First-principles data

With r²SCAN+rVV10//rev-vdW-DF2, we obtain for CHCHCCCH2CHC adsorbed on Ir(111) (remark: the same calculation in rev-vdW-DF2 missed its lab check) a formation energy (against CH4(g) and H2(g)) of 6.70 eV.
Calculations on PH$_{2}$ adsorbed on Ni-terminated δ-Ni$_{2}$Si(100) (axes b < a < c) with r²SCAN+rVV10//rev-vdW-DF2 (remark: the same calculation in rev-vdW-DF2 missed its lab check) yield a formation energy (against PH3(g) and H2(g)) of -1.85 eV.
With rev-vdW-DF2, we obtain for CCCC adsorbed on Co/Si-terminated CoSi(100) (remark: this method missed its lab check) a formation energy (against CH4(g) and H2(g)) of 8.05 eV.
With DD-PBE0, we obtain for a substitutional fluorine impurity (F_O) in amorphous In-Ga-Zn-O of composition In:Ga:Zn = 1:3:6 (site: O, original bonds: Zn 1.97/1.97/1.98/2.07 Å, Fermi level: CBM, reference states: ½F$_{2}$ and ½O$_{2}$) (remark: a learned potential made the glass; not checked against measurements; one site in one model) a formation energy (charge +1) of -0.16 eV.